First-principles data

a vacuum-separated HfO$_{2}$ (112) slab containing 8 cation planes and constructed from the tetragonal structure (space group P42/nmc) (Miller indices referred to a 3.6 × 3.6 × 5.2 Å cell, clean surface) was studied in r2SCAN+rVV10 (remark: not checked against measurements; it may have no barrier to the lower form; only metastable), where its layer-resolved ECoN, cation layer 1 from the higher-E$_{vac}$ surface equals 5.1, its layer-resolved ECoN, cation layer 2 from the higher-E$_{vac}$ surface equals 6.6, its layer-resolved ECoN, cation layer 3 from the higher-E$_{vac}$ surface equals 6.6, its layer-resolved ECoN, cation layer 4 from the higher-E$_{vac}$ surface equals 7.0, its layer-resolved ECoN, cation layer 5 from the higher-E$_{vac}$ surface equals 7.0 and its layer-resolved ECoN, cation layer 6 from the higher-E$_{vac}$ surface equals 6.6.
Within r2SCAN+rVV10, a freestanding ZrO$_{2}$ membrane with (001) faces and 6 cation layers, derived from the polar oIII polymorph (Pca2_1) (P ∥ c, 2 H$_{2}$O(ads) per face and 1 H⁺ transferred (+ face → − face) per 27 Å² cell) (remark: not checked against measurements) is found to have a layer-resolved ECoN, cation layer 1 from the positive (P+) polar surface of 6.7, a layer-resolved ECoN, cation layer 2 from the positive (P+) polar surface of 6.8, a layer-resolved ECoN, cation layer 3 from the positive (P+) polar surface of 6.8, a layer-resolved ECoN, cation layer 4 from the positive (P+) polar surface of 6.8, a layer-resolved ECoN, cation layer 5 from the positive (P+) polar surface of 6.7 and a layer-resolved ECoN, cation layer 6 from the positive (P+) polar surface of 6.7.